DFT results

At the DFT (PBEsol) level, the (010) face of ordered W0.5Mo0.5Ge0.5Si1.5 (Cmcm, orthorhombic) (t_film = 11.9 Å) shows a near-Fermi-level density of states (DOS, window half-width ≈ 0.2 eV) of 0.483 states/eV per atom.
According to DFT (PBEsol), ordered Hf0.5Zr0.5PdGe (Cm, monoclinic) has a volume per atom of 17.2 Å3/atom.
At the GFN1-xTB (tight binding) level, an arsenic-on-germanium substitution in ordered Ge0.125Si0.875 (R-3m, rhombohedral) (biaxially strained by +0.8% in the (0001) plane ({111} in cubic notation), substituted fraction 1/4) shows a near-Fermi-level density of states (DOS, window half-width ≈ 0.4 eV) of 0.698 states/eV per atom.
When CuSO4 (chalcocyanite, Pnma) is measured, the density is 3.89 g/cm³ (calculated from the cell, X-ray cell). According to r2SCAN+D3(BJ), copper sulphate (CuSO4) (P2_1/m, monoclinic) (remark: not the ground state) has a lattice constant a of 4.693 angstrom, a lattice constant b of 6.698 angstrom, a unit-cell parameter c of 4.725 angstrom, a density of 3.574 g/cm3, an avg. NN distance r_NN of 1.566 angstrom and an interaxial angle β in the conventional cell of 93.01 degrees.